rev-vdW-DF2 on r²SCAN+rVV10 geometries gives the reaction Si-CH3 + HBr → Si-Br + CH4 of one molecule with one Si-CH3 bond in amorphous SiC:H with a hydrogen content of 42 at.% (simulation cell Si40C44H60) (at one 1.89 Å bond picked as typical, with the attacked Si bonded to 4 C, and the leaving C to 3 H and 1 Si at angles of 111°, 111° and 112° to the bond) (remark: barely checked against measurements; the glass is a bond-switching model; probably about 0.2 eV too low, to judge by coupled cluster on molecules) a saddle-point energy (isolated molecule + pristine glass taken as zero) of 1.55 eV and a reaction barrier measured from the molecule's most stable state beside the bond of 0.70 eV.

r²SCAN+rVV10 gives the reaction Si-O + HCl → Si-Cl + H-O of one molecule with one Si-O bond in borophosphosilicate glass (Si28B6P4O75, B:P:Si = 3:2:14) (at one 1.61 Å bond picked as typical, with the attacked Si bonded to 4 O, and the leaving O to 2 Si at an angle of 147° to the bond) (remark: barely checked against measurements; the glass is a bond-switching model; probably about 0.2 eV too low, to judge by coupled cluster on molecules; the highest of 2 saddles) a saddle-point energy (isolated molecule + pristine glass taken as zero) of 1.51 eV and a reaction barrier measured from the molecule's most stable state beside the bond of 1.93 eV.